DFT results

Sr2GeTe2F2 (P-4m2) was studied in PET-MAD-S 1.6 (machine-learned potential), where its volume per atom equals 26.1 Å3/atom.

Within LDA, Bi2InO4F (C2/m, #12) is found to have an electron effective mass of 0.46 m_e.

Within LDA, La2AlInO6 (R-3) is found to have a volume per atom of 12.0 Å3/atom.

Within PET-OMat-S+D3(BJ) (machine-learned potential), Ag2HfI6 (R-3, #148) is found to have a compression modulus of 18 GPa.

PdNiSi2 (Cm, #8) was studied in PBEsol, where its ΔHf equals -0.41 eV atom⁻¹.

NbAu2 (P6/mmm) was studied in r2SCAN (remark: without LO-TO splitting), where its highest phonon wavenumber at q = 0 (without LO–TO splitting) equals 171 1/cm.

ScAgZnAl (F-43m, #216) was studied in r2SCAN (remark: without LO-TO splitting), where its highest phonon wavenumber at q = 0 (without LO–TO splitting) equals 243 1/cm.

Y2C electride (R-3m, #166) (shear strain of +3% between the [11-20] and [1-100] directions) was studied in PBEsol, where its lowest ω_opt(Γ) (< 0 if imaginary) equals 134.4 1/cm.

Sr2AuP (Fm-3m) was studied in rMS-RPBEl, where its electron effective mass equals 0.17 m_e.

CuZn2Ge (Pmm2, #25) was studied in r2SCAN, where its volume per atom equals 14.7 Å3/atom.

Pd2Al (C2/m, #12) was studied in r²SCAN+SOC, where its volume per atom equals 14.7 Å3/atom.

Within PBEsol+SOC, CaPtGa (P63/mmc) is found to have an electronic DOS in a window of about ±0.2 eV centered on the Fermi energy of 0.600 states/eV per atom.